Calculations on the point defect V_N^{×} (site 2 of 5) in Ga6N5As (space group P3m1) (36-atom cell) with DFT-PBEsol yield an electronic density of states near the Fermi level (within about 0.4 eV) of 0.204 states/eV per atom. With DFT-PBEsol, we obtain for the point defect As_Si (site 5 of 7) in ordered TaWGe0.5Si3.5 (space group Cm) (14.3% As) an electronic density of states near the Fermi level (within about 0.4 eV) of 0.269 states/eV per atom. Calculations on the point defect Pt_Ni^{×} in Fe6PtNi (space group P4/mmm) (32-atom cell) with DFT-PBEsol yield an electronic density of states near the Fermi level (within about 0.4 eV) of 1.006 states/eV per atom, a degree of spin polarisation around E_F of -43.58 %, a total spin magnetic moment of the cell of 67.92 μ_B and a maximum local spin moment of 2.700 μ_B. Calculations on MoVS4 (space group Pmmn) with DFT (LDA) (remark: doubtful) yield an electronic density of states near the Fermi level (within about 0.4 eV) of 0.461 states/eV per atom. Calculations on Hf4Zr2C5N (space group Cm) with vdW-DF-C09 yield an electronic density of states near the Fermi level (within about 0.4 eV) of 0.163 states/eV per atom. With DFT-PBE, we obtain for the point defect W_Nb (site 1 of 2) in ordered Ta0.5Nb0.5Si2 (space group P2) (1 in 6) an electronic density of states near the Fermi level (within about 0.4 eV) of 0.310 states/eV per atom. With r2SCAN+SOC, we obtain for ordered Ta0.8Nb0.2N (space group P-6m2) an electronic density of states near the Fermi level (within about 0.4 eV) of 0.045 states/eV per atom. Calculations on HfSnSe4 (space group I4_1/a) with DFT (LDA) (remark: doubtful) yield an electronic density of states near the Fermi level (within about 0.4 eV) of 0.232 states/eV per atom. With DFT-r2SCAN, we obtain for the point defect V_C^{×} (site 1 of 3) in Si6C5Ge (space group Pmm2) (48-atom cell) an electronic density of states near the Fermi level (within about 0.4 eV) of 0.067 states/eV per atom. With optB88-vdW, we obtain for NiPt3Ge2Si2 (space group Pm) an electronic density of states near the Fermi level (within about 0.4 eV) of 0.306 states/eV per atom and a ΔH_mix relative to Ni2GeSi (P21/m) and Pt2GeSi (P21/m) of -10.46 meV atom⁻¹. Calculations on the point defect Ti_Ta in Ta2V3Mn (space group R-3m) (12.5% Ti) with DFT-r2SCAN yield an electronic density of states near the Fermi level (within about 0.4 eV) of 0.526 states/eV per atom. With DFT-r2SCAN, we obtain for As substituting for Si (next to 4 Co, 2 Ni and 2 Si) in CoNiSi2 (space group Pmc21) (1 in 16) an electronic density of states near the Fermi level (within about 0.4 eV) of 0.295 states/eV per atom.